DFT results

- methyl-functionalized amorphous SiO2 (model of SiOCH) with 2.8 Si-CH3/nm² and 1.4 OH/nm², reaction O-[C3H9Si]* + Ta(NMe2)5 → O-Ta(NMe2)4* + [C3H9Si]NMe2 (Ta(NMe2)5 = pentakis(dimethylamido)tantalum) at a full inhibitor layer of (dimethylamino)trimethylsilane (bound by SiMe3(NMe2) + H* → SiC3H9* + C2H7N; 0.7 per nm²), 1.45 nm² surface unit cell: r²SCAN+rVV10 (remark: not checked against measurements; one patch of a glass that a learned potential made; the separated products may be too high; the slab may have a lower form) energy of the separated products relative to the separated reactants -0.42 eV
- Cl on O's site in a stack of amorphous HfO2 between Pt(111) electrodes, 2.1 Å from the electrode's outer plane at interface 1, at a site bonded to 2 Hf + 1 Pt, 9.9×10¹³ per cm²: r²SCAN (remark: one site in one model; includes another atom's leaving its site; includes a wider rearrangement of the stack; not checked against measurements) defect formation energy for electrons exchanged with the electrode Fermi level, with respect to Cl2 and O2 molecules 2.13 eV
- gas-phase dissociative ionization e⁻ + Mo(NtBu)2(OH)2 → Mo(NtBu)(OH)2⁺ + NtBu + 2 e⁻: ωB97M-V//ωB97X-D3(BJ) (remark: not checked against measurements) 0 K thermochemical threshold energy 11.17 eV
- gas-phase reaction MoO2Cl2 + SiH4 → MoO2HCl + SiH3Cl: transition-state theory on CCSD(T)//PBE0-D3(BJ) (remark: not checked against measurements) log10(k_obs/s⁻¹) under pseudo-first-order conditions, 100 Pa co-reactant, 200 °C -8.9, log10(k_obs/s⁻¹) under pseudo-first-order conditions, 100 Pa co-reactant, 300 °C -6.8, log10(k_obs/s⁻¹) under pseudo-first-order conditions, 100 Pa co-reactant, 400 °C -5.4